Crystal & System & Functional & Remark & Result \\
\hline
gaseous Co(MeCp)(CO)2 & name: dicarbonyl(methylcyclopentadienyl)cobalt & ωB97X-D3(BJ) & - & Co Hirshfeld charge -0.01 e; methylcyclopentadienyl ligand charge (Hirshfeld) 0.06 e; stockholder (Hirshfeld) charge on each carbon monoxide ligand -0.03 e \\
gaseous CoCp(OH2)⁺ & quartet, cation of: aqua(cyclopentadienyl)cobalt & ωB97X-D3(BJ) & - & Co Hirshfeld charge 0.48 e; cyclopentadienyl Hirshfeld charge q(Cp) 0.20 e; Hirshfeld charge on the aqua ligand 0.32 e; Hirshfeld spin on Co 2.56; cyclopentadienyl ligand spin population from Hirshfeld analysis 0.39; Hirshfeld spin population on the aqua ligand 0.04 \\
gaseous CoH(CO) & name: carbonylhydridocobalt & ωB97X-D3(BJ) & - & Co Hirshfeld charge 0.19 e; H Hirshfeld charge -0.20 e; Hirshfeld charge of the carbonyl ligand 0.01 e; Hirshfeld spin on Co 2.10; Hirshfeld spin on H -0.01; carbonyl ligand Hirshfeld spin population -0.08 \\
gaseous CoF2(NH2)⁻ & quartet, anion of: amidodifluorocobalt & ωB97X-D3(BJ) & a structure keeps a stray imaginary mode & Co Hirshfeld charge 0.27 e; Hirshfeld net atomic charge on each fluorine -0.45 e; net charge on the amido ligand from Hirshfeld population analysis -0.36 e; Hirshfeld spin on Co 2.68; Hirshfeld spin population per F atom 0.09; Hirshfeld spin population of the amido group 0.13 \\
gaseous Co(MeCp)(CO)⁻ & doublet, anion of: carbonyl(methylcyclopentadienyl)cobalt & ωB97X-D3(BJ) & - & Co Hirshfeld charge -0.07 e; methylcyclopentadienyl ligand charge (Hirshfeld) -0.50 e; Hirshfeld charge of the carbonyl ligand -0.43 e; Hirshfeld spin on Co 1.31; MeCp spin population (Hirshfeld) 0.03; carbonyl ligand Hirshfeld spin population -0.34 \\
gaseous Co(acac) & name: (acetylacetonato)cobalt & ωB97X-D3(BJ) & - & Co Hirshfeld charge 0.27 e; Hirshfeld charge on the acac ligand -0.27 e; Hirshfeld spin on Co 1.95; Hirshfeld spin population on the acetylacetonato ligand 0.06 \\
gaseous Co(CO)⁺ & triplet, cation of: carbonylcobalt & ωB97X-D3(BJ) & - & Co Hirshfeld charge 0.76 e; Hirshfeld charge of the carbonyl ligand 0.24 e; Hirshfeld spin on Co 2.01; carbonyl ligand Hirshfeld spin population -0.01 \\
gaseous CoBr(CO)2 & name: bromodicarbonylcobalt & ωB97X-D3(BJ) & - & Co Hirshfeld charge 0.17 e; Br Hirshfeld charge -0.32 e; stockholder (Hirshfeld) charge on each carbon monoxide ligand 0.07 e; Hirshfeld spin on Co 1.95; Hirshfeld spin on Br 0.09; Hirshfeld α − β electron population per carbonyl ligand -0.02 \\